## LaF3 (0001) surface, top La atom (originally bonded to 9 F) carrying 2 OCH3 (the surface has 2 F fewer), surface unit cell of 1.33 nm²
r2SCAN+rVV10 results
Bader charge of the La atom: 2.36 e
total Bader charge of the ligands: -1.46 e
outward displacement of the La atom: 0.01 Å
length of the La atom's shortest bond to the surface: 2.42 Å
number of the La atom's remaining bonds to the surface: 7

## LaCl3 (10-10) surface, top La atom (originally bonded to 8 Cl) carrying 1 CH3COO (the surface has 1 Cl fewer), surface unit cell of 1.96 nm²
r2SCAN+rVV10 results
Bader charge of the La atom: 2.18 e
total Bader charge of the ligands: -0.70 e
outward displacement of the La atom: 0.03 Å
length of the La atom's shortest bond to the surface: 2.91 Å
number of the La atom's remaining bonds to the surface: 7

## adsorbate-free hexagonal La2O3(0001) surface, top La atom (originally bonded to 6 O) carrying 3 OCH3 (the surface has 3 H on its O atoms), surface unit cell of 1.20 nm²
r2SCAN+rVV10 results
Bader charge of the La atom: 2.16 e
total Bader charge of the ligands: -2.27 e
outward displacement of the La atom: 0.21 Å
length of the La atom's shortest bond to the surface: 2.35 Å
number of the La atom's remaining bonds to the surface: 4